Simulation summary

(001) Li$_2$PtF$_6$ surface in P4$_2$/mnm, 18.3 Å slab by rSCAN -> ionization potential 7.5 eV
ordered In$_{0.25}$Ga$_{0.75}$Se, Zn dopant on an In site in a sheet, on 1 of 4 sublattice sites by DFT-HSE06 (remark: doubtful) -> ionization potential 6.0 eV
periclase (MgO), (110) face, 6.0 Å slab by DFT-PBEsol -> ionization potential 4.8 eV [experimental value: MgO (Fm-3m): ionisation energy 9.1 eV (UPS)]
(110) ordered Cs$_{0.6}$K$_{0.4}$Cl surface in P4/mmm, 11.5 Å slab by BLYP -> ionization potential 4.8 eV
(111) Mg$_3$P$_2$ surface in Pn-3m, 6.9 Å slab by DFT-PBEsol -> ionization potential 4.3 eV
Ga3AlPAs3 in R3m, (11-20) surface, 9.9 Å film by DFT-PBEsol -> ionization potential 5.1 eV
YAlO3 in R-3c, (11-20) surface, 10.6 Å film by DFT-PBE -> ionization potential 6.4 eV
ZrPtS$_2$Se$_2$ in Pm, 2D slab, 1-layer-thick film by PBE0@PBE (remark: doubtful) -> ionization potential 6.5 eV
HfSiO4 in I41/amd, (110) surface, 9.3 Å film by DFT (LDA) -> ionization potential 8.1 eV
(100) ordered PbS$_{0.8}$Te$_{0.2}$ surface in C2/m, 12.4 Å slab by PBE0@PBE -> ionization potential 5.3 eV
BiSbSeTe2 in Pm, sheet, 1 layer by r²SCAN+D3(BJ) (remark: doubtful) -> ionization potential 5.1 eV
Bi$_2$Sb$_2$Se$_3$Te$_3$ in Pm, 2D slab, 1-layer-thick film by PBE+D3(BJ) (remark: doubtful) -> ionization potential 5.6 eV
Ga2O3, (100) film, about 12 Å thick, with Al for the outermost Ga by RPBE -> ionization potential 6.7 eV
CaBaS2 in R-3m, (11-20) surface, 4.2 Å film by WC -> ionization potential 4.5 eV
Mo$_2$S$_2$SeTe, 2D slab by DFT-PBE (remark: doubtful) -> ionization potential 4.8 eV
(010) baddeleyite-type HfO$_2$ surface, 10.4 Å slab by HSE06@PBE -> ionization potential 4.9 eV
Mo$_3$SeS$_2$Te$_3$, 2D slab by HSE06@PBE (remark: doubtful) -> ionization potential 4.7 eV
CsCl-type CsI in Pm-3m, (110) surface, 15.9 Å film by DFT-r2SCAN -> ionization potential 5.2 eV [experimental value: CsI (Pm-3m): ionisation energy 6.4 eV (photoemission threshold)]
(001) rock-salt BaO surface, 11.2 Å slab by LAK -> ionization potential 3.2 eV [experimental value: BaO (Fm-3m): ionisation energy 5 eV (photoemission threshold)]
CdO in P42/mnm, (001) surface, 5.4 Å film by PBEsol+D3 -> ionization potential 5.2 eV
Ga2AlP2Sb in P3m1, (11-20) surface, 4.1 Å film by DFT-PBE -> ionization potential 5.4 eV
MgZnSn$_6$O$_8$, 2D slab by PBE+D3 (remark: doubtful) -> ionization potential 5.2 eV
(110) chalcopyrite CdSnAs$_2$ surface in I-42d, 8.6 Å slab by DFT-PBE -> ionization potential 4.9 eV
(100) ordered Si$_{0.5}$Ge$_{0.5}$ surface in Iba2, 10.2-Å-thick slab passivated with hydrogen by DFT (LDA) -> ionization potential 4.3 eV